First-principles data

Within HSE06, Mg4NiB15 (Cm) (close pair) (remark: doubtful: it includes the strain energy of another functional's geometry) is found to have an E_int of the pair (< 0 for attraction) of -1.034 eV.
PbGa5PdRu5 (P1) (dopants far apart) was studied in HSEsol (remark: doubtful: it includes the strain energy of another functional's geometry), where its E_int of the pair (< 0 for attraction) equals 0.029 eV.
Sc4CdGa11 (P4/mmm) (middle pair) was studied in HSEsol (remark: doubtful: it includes the strain energy of another functional's geometry), where its E_int of the pair (< 0 for attraction) equals 0.028 eV.
Au2SiSb5Se6 (P1) (dopant pair: middle) was studied in HSE06 (remark: doubtful: it includes the strain energy of another functional's geometry), where its E_int of the pair (< 0 for attraction) equals 0.104 eV.
Ta2PTe7I2 (P1) (far pair) was studied in OFR2 (remark: doubtful: it includes the strain energy of another functional's geometry), where its E_int of the pair (< 0 for attraction) equals -0.426 eV.
Ir4NbSn7 (Amm2) (middle pair) was studied in AM05 (remark: doubtful: it includes the strain energy of another functional's geometry), where its E_int of the pair (< 0 for attraction) equals 0.190 eV.
YHf5In8 (Cmmm) (close pair) was studied in PET-OMat-S (machine-learned potential) (remark: doubtful: the result may have an error that comes from the set-up or the analysis), where its E_int of the pair (< 0 for attraction) equals -0.298 eV.
Within PBEsol, Ag13Sc13S2O24 (P-1) (dopants far apart) is found to have an E_int of the pair (< 0 for attraction) of -0.373 eV.
Within r2SCAN+SOC, ZrSn3S5BrTe2 (P1) (middle pair) (remark: doubtful: it includes the strain energy of another functional's geometry) is found to have an E_int of the pair (< 0 for attraction) of -0.300 eV.
Within r2SCAN+D4, Al15Ga6Si2P19 (P1) (dopants far apart) (remark: doubtful: the reference from which the result counts may be unsound) is found to have an E_int of the pair (< 0 for attraction) of -0.267 eV.
K8BC7 (P2) (dopants far apart) was studied in r2SCAN+rVV10 (remark: doubtful: it includes the strain energy of another functional's geometry), where its E_int of the pair (< 0 for attraction) equals 0.010 eV.
Nb4TaSr2CO8 (Imma) (closely spaced impurity pair) was studied in r2SCAN+SOC (remark: doubtful: it includes the strain energy of another functional's geometry), where its E_int of the pair (< 0 for attraction) equals 1.500 eV.
Within GAM, Al5Ga2GeSb8 (C2) (dopant pair: middle) (remark: doubtful: it includes the strain energy of another functional's geometry) is found to have an E_int of the pair (< 0 for attraction) of -0.005 eV.
Within PBEsol, Ag10Pd7Cu (P1) (dopants far apart) (remark: doubtful: the reference from which the result counts may be unsound) is found to have an E_int of the pair (< 0 for attraction) of 0.049 eV.
Al7SiP6As2 (Imm2) (dopants far apart) was studied in PBEsol (remark: doubtful: the reference from which the result counts may be unsound), where its E_int of the pair (< 0 for attraction) equals 0.066 eV.
Within N12, In15V (Fmm2) (dopant pair: middle) (remark: doubtful: it includes the strain energy of another functional's geometry) is found to have an E_int of the pair (< 0 for attraction) of -0.377 eV.
Sn6Ge14As (Cm) (dopant pair: middle) was studied in PBEsol (remark: doubtful), where its E_int of the pair (< 0 for attraction) equals 0.372 eV.
Ca3Na6Ge3Se2Br16 (P1) (dopants far apart) was studied in BEEF-vdW (remark: doubtful: it includes the strain energy of another functional's geometry), where its E_int of the pair (< 0 for attraction) equals -0.582 eV.
Within PBEsol, V4O9Br (P1) (dopants far apart) (remark: doubtful: the reference from which the result counts may be unsound) is found to have an E_int of the pair (< 0 for attraction) of 0.406 eV.
Al4In4S7I (P1) (dopant pair: middle) was studied in HSE06 (remark: doubtful: it includes the strain energy of another functional's geometry), where its E_int of the pair (< 0 for attraction) equals 0.306 eV.
W7Mo2Nb12Hf7C21 (P1) (closely spaced impurity pair) was studied in rev-vdW-DF2 (remark: doubtful: it includes the strain energy of another functional's geometry), where its E_int of the pair (< 0 for attraction) equals 0.008 eV.
Sn2Ge2BSi7 (Cm) (dopants far apart) was studied in PET-OMat-S (machine-learned potential), where its E_int of the pair (< 0 for attraction) equals -0.365 eV.
Within r2SCAN+SOC, Ir6MoTa5 (Amm2) (dopants far apart) (remark: doubtful: it includes the strain energy of another functional's geometry) is found to have an E_int of the pair (< 0 for attraction) of 0.089 eV.
Within PBEsol+D3(BJ), Mg8PSe7 (Immm) (close pair) (remark: doubtful: it includes the strain energy of another functional's geometry) is found to have an E_int of the pair (< 0 for attraction) of -1.282 eV.
Ga9In13Al2Se24 (P3) (dopants far apart) was studied in r2SCAN+D4, where its E_int of the pair (< 0 for attraction) equals -0.089 eV.
Pd5Na10S9O (P1) (dopants far apart) was studied in OFR2 (remark: doubtful: it includes the strain energy of another functional's geometry), where its E_int of the pair (< 0 for attraction) equals -0.044 eV.
Within PET-OMAD-S (machine-learned potential), Ge2Si13As (P1) (dopants far apart) is found to have an E_int of the pair (< 0 for attraction) of 0.271 eV.
Within vdW-DF3-opt1, Ir4ZnSn7 (Immm) (close pair) (remark: doubtful: it includes the strain energy of another functional's geometry) is found to have an E_int of the pair (< 0 for attraction) of 0.215 eV.
Within CHGNet 0.3.0 (machine-learned potential), Re2Hf13Te10 (I4) (dopants far apart) (remark: doubtful: it includes the strain energy of another functional's geometry) is found to have an E_int of the pair (< 0 for attraction) of 0.785 eV.
Sn2Sr4PO7 (Cm) (closely spaced impurity pair) was studied in SevenNet-0 (machine-learned potential), where its E_int of the pair (< 0 for attraction) equals -2.613 eV.
Within MACE-MPA-0 (machine-learned potential), CdTa5S12 (P-62m) (closely spaced impurity pair) (remark: doubtful: it includes the strain energy of another functional's geometry) is found to have an E_int of the pair (< 0 for attraction) of 1.597 eV.
Within Hartree-Fock, PbMg5Ge6O18 (P1) (closely spaced impurity pair) (remark: doubtful: it includes the strain energy of another functional's geometry) is found to have an E_int of the pair (< 0 for attraction) of -2.168 eV.